According to DFT (r2SCAN), an In atom (bonded to 6 O; 2.84 Å from the defect) at interstitial H (charge -1; as H on metal; nearest metals In at 1.8 Å, Ga at 2.1 Å, Ga at 2.6 Å, Ga at 2.8 Å and Ga at 2.8 Å) in amorphous InGaZnO₄ quenched at 3 K/ps (remark: such values missed their lab check, which had only other elements; a learned potential made the glass; usually not the lowest form at this charge; includes a lasting rearrangement of the glass) has a ¹¹⁵In quadrupolar coupling constant C_Q of 210 MHz and an EFG asymmetry parameter η of 0.86.

At the r2SCAN with semicore states level, an In atom (bonded to 5 O at 2.06 to 2.17 Å) in amorphous In2O3 (defect-free, quenched sample 1) (remark: such values missed their lab check, which had only other elements; a learned potential made the glass; the sign means little, as η is near 1) shows a ¹¹⁵In quadrupolar coupling constant C_Q of 128 MHz.

At the DFT (r2SCAN) level, an In atom (bonded to 6 O; 2.97 Å from the defect) at an O vacancy holding two H (charge 0; as two H on metals; the missing O was bonded to 4 In; nearest metals In at 2.1 Å, In at 2.2 Å, In at 2.3 Å, In at 2.3 Å and In at 3.4 Å) in a-In–Ga–Zn–O with cation ratio In:Ga:Zn = 10:1:1 (remark: such values missed their lab check, which had only other elements; a learned potential made the glass) shows a ¹¹⁵In quadrupolar coupling constant C_Q of -179 MHz and an EFG asymmetry parameter η of 0.62.

According to LAK on r2SCAN geometries, an In atom (bonded to 6 O; 3.91 Å from the defect) at interstitial H (charge -1; as H on metal; nearest metals In at 1.8 Å, Ga at 2.6 Å, Zn at 2.7 Å, Zn at 2.7 Å and In at 2.7 Å) in a-In–Ga–Zn–O with cation ratio In:Ga:Zn = 2:1:1 (remark: such values missed their lab check, which had only other elements; a learned potential made the glass; usually not the lowest form at this charge; includes a lasting rearrangement of the glass) has a ¹¹⁵In quadrupolar coupling constant C_Q of -168 MHz.

According to LAK on r2SCAN geometries, an In atom (bonded to 6 O; 2.93 Å from the defect) at an O vacancy holding two H (charge +2; as one H on metal and a hydroxyl; the missing O was bonded to 3 In and 1 Ga; nearest metals In at 2.2 Å, In at 2.2 Å, In at 2.3 Å, Ga at 2.4 Å and In at 3.1 Å) in a-In–Ga–Zn–O with cation ratio In:Ga:Zn = 4:1:1 (remark: such values missed their lab check, which had only other elements; a learned potential made the glass) has a ¹¹⁵In quadrupolar coupling constant C_Q of 218 MHz.

At the LAK on r2SCAN geometries level, an In atom (bonded to 5 O; to 4 O without the defect; 2.92 Å from the defect) at interstitial H (charge -1; as a hydroxyl; nearest metals Zn at 2.5 Å, Zn at 2.5 Å, In at 2.6 Å, In at 2.9 Å and In at 3.0 Å) in a-In–Ga–Zn–O with cation ratio In:Ga:Zn = 4:2:3 (remark: such values missed their lab check, which had only other elements; a learned potential made the glass; it may ionize in a larger cell; metals trap two of the electrons, and in HSE06 such forms are almost never as stable as charge +1) shows a ¹¹⁵In quadrupolar coupling constant C_Q of 93 MHz.

At the HSE06 on r2SCAN geometries level, an In atom (bonded to 5 O; 3.68 Å from the defect) at an O vacancy (charge 0; the missing O was bonded to 2 In and 2 Zn; nearest metals In at 1.8 Å, Zn at 2.0 Å, Zn at 2.1 Å, In at 2.4 Å and Zn at 3.2 Å) in amorphous In-Ga-Zn oxide (In:Ga:Zn = 3:1:1) (remark: such values missed their lab check, which had only other elements; a learned potential made the glass) shows a ¹¹⁵In quadrupolar coupling constant C_Q of 166 MHz.

At the LAK on r2SCAN geometries level, an In atom (bonded to 6 O at 2.15 to 2.31 Å) in amorphous indium gallium oxide with an atomic In:Ga ratio of 3:1 (no defects, quench #4) (remark: such values missed their lab check, which had only other elements; a learned potential made the glass) shows a ¹¹⁵In quadrupolar coupling constant C_Q of 127 MHz.

At the DFT (r2SCAN) level, an In atom (bonded to 5 O at 2.08 to 2.24 Å) (the higher in coupling of 2 such) in a-In–Ga–Zn–O with cation ratio In:Ga:Zn = 5:1:3 (no defects, quench #2) (remark: such values missed their lab check, which had only other elements; a learned potential made the glass) shows a ¹¹⁵In quadrupolar coupling constant C_Q of -185 MHz and an EFG asymmetry parameter η of 0.72.